First-principles data

With LDA, we obtain for Ni5Al4Si (P4/mmm) a density of states within about 0.2 eV of the Fermi energy of 0.376 states/eV per atom.
With HSE06, we obtain for CdZnSn2O6 (R3) (remark: without LO-TO splitting) a highest-frequency Γ mode without LO–TO splitting of 641 cm-1.
With PBEsol, we obtain for Al1 Co1 Ir1 Ni1 (Pmmm) a net spin moment of 0.37 μ_B/atom.
With r2SCAN+SOC, we obtain for Ir3 Pb2 Sn1 (R32) a ΔH_f of 0.08 eV per atom.
Calculations on B20 NiSi (P213) with PET-MAD-S 1.6 (machine-learned potential) yield a lowest zone-center optical phonon frequency (negative if imaginary) of 112.7 cm-1.
Calculations on Ga1 O2 Pd1 (R-3m) with HSE06 yield a ΔH_f of -1.36 eV per atom.
With HSE06, we obtain for Cs1 Na2 P2 Rb3 (P3m1) an atomic volume of 35.8 A^3/atom.
With HSE06, we obtain for F6 Ga1 Ta1 (Fm-3m) an atomic volume of 24.0 A^3/atom.
Calculations on NbNi2 (I4/mmm) with BLYP yield a bulk elastic modulus of 172 GPa.
With MS-B86bl, we obtain for YAl2 (P6/mmm) (-1% biaxial strain in the (0001) plane) (remark: doubtful) an E(ε) − E(0) of 1.880 meV/atom.
Calculations on BaCdOSe (P63mc) with PBEsol yield a C13 of 35.30 GPa, a C33 of 59.11 GPa, a C44 of 22.46 GPa, a VRH Poisson's ratio of 0.322, a speed of sound (longitudinal, polycrystalline) of 3.681 km/s and a polycrystalline transverse sound velocity of 1.887 km/s.
With SevenNet-0 (machine-learned potential), we obtain for InAl2As2Bi (P3m1) a Voigt–Reuss–Hill shear modulus of 15.70 GPa, a polycrystalline Young's modulus (Hill) of 42.41 GPa, a C11 of 71.10 GPa, a C12 of 35.95 GPa, a C13 of 34.45 GPa and a C33 of 72.69 GPa.